Crystal	Space group	Case	Functional	Result	measured
Tl7Te5	C2/m	-	r2SCAN meta-GGA	density 7.76 g/cm³; energy above competing phases 41 meV/atom; cohesive energy 2.45 eV/atom; states at Fermi level 0.40 per eV per atom	-
δ′-dititanium nitride	-	-	r2SCAN meta-GGA	density 4.83 g/cm³; energy above competing phases 16 meV/atom; cohesive energy 6.16 eV/atom; states at Fermi level 0.41 per eV per atom	Ti2N (P42/mnm): density = 4.913 g/cm³ (X-ray density)
3C-SiC	F-43m	-	r2SCAN meta-GGA	density 3.22 g/cm³; energy above competing phases -299 meV/atom; cohesive energy 6.44 eV/atom	density = 3.2 g/cm³ (β, powder), cohesive energy = 6.34 eV per atom (β (cubic))
Ti4Co25	I-43m	-	r2SCAN meta-GGA	density 8.36 g/cm³; energy above competing phases 10 meV/atom; cohesive energy 4.82 eV/atom; states at Fermi level 0.95 per eV per atom	-
Zr7SiO16	Imm2	no spin	r2SCAN meta-GGA	density 5.18 g/cm³; cohesive energy 7.26 eV/atom	-
Ba4Ga3Si	Pmm2	-	optB86b-vdW	density 4.89 g/cm³; energy above competing phases 40 meV/atom; states at Fermi level 1.20 per eV per atom	-
Fe4(PO4)3	Cc	-	r2SCAN+U	density 3.75 g/cm³; energy above competing phases 16 meV/atom	-
Ag2Cu2TiS4	I-42m	-	r2SCAN+rVV10	density 4.76 g/cm³; energy above competing phases 66 meV/atom; cohesive energy 4.13 eV/atom	-
Au3Hg7	C2/m	-	r2SCAN meta-GGA	density 14.12 g/cm³; energy above competing phases 55 meV/atom; cohesive energy 1.31 eV/atom; states at Fermi level 0.28 per eV per atom	-
LiSc4GeTe4	I4/m	-	r2SCAN+rVV10	density 5.19 g/cm³; energy above competing phases 96 meV/atom; cohesive energy 4.49 eV/atom; states at Fermi level 0.31 per eV per atom	-
Ti5Ge3	P6_3/mcm	-	r2SCAN meta-GGA	density 5.92 g/cm³; energy above competing phases -44 meV/atom; cohesive energy 5.13 eV/atom; states at Fermi level 0.55 per eV per atom	-
LaPdSn	P-62m	-	r2SCAN+rVV10	density 8.48 g/cm³; energy above competing phases -54 meV/atom; cohesive energy 5.02 eV/atom; states at Fermi level 0.24 per eV per atom	-